[GGA-PBEsol] Ta2Mo3 (space group #69): energy of formation = -0.06 eV/atom
[DFT-LDA] Li3SbS4 (space group #215) (remark: doubtful): mean electronic relative permittivity = 4.639, long-wavelength refractive index (mean over directions) = 2.154